At the PET-OMAD, anharmonic (SCPH), on a structure that the potential relaxed and DFT didn't level, ordered Ge0.5Si0.5 (P63mc) (temperature: 300) shows a minimum static SCPH frequency in the supercell at 300 K with a machine-learning interatomic potential of 38 cm⁻¹, a static frequency of the softest cell-doubling mode at 300 K (SCPH, machine-learned potential) of 38 cm⁻¹, a SCPH anharmonicity parameter σ at T = 300 K with quantum nuclear motion, using a machine-learning interatomic potential of 0.17, a SCPH phonon free energy at 300 K using a machine learning interatomic potential of 6.6 meV per atom, a minimum T with no imaginary phonon modes (SCPH + MLIP) of 0.0 K and an anharmonicity score at 300 K for classical nuclei from SCPH with an ML potential of 0.16.
According to PET-OMat, anharmonic (SCPH) (on a structure that the potential relaxed and DFT didn't), NiHgF6 (R-3m) (temperature: 300) has a minimum static SCPH frequency in the supercell at 300 K with a machine-learning interatomic potential of -32 cm⁻¹, a static frequency of the softest cell-doubling mode at 300 K (SCPH, machine-learned potential) of -16 cm⁻¹ and a SCPH anharmonicity score at 300 K computed with a machine-learned interatomic potential of 1.4.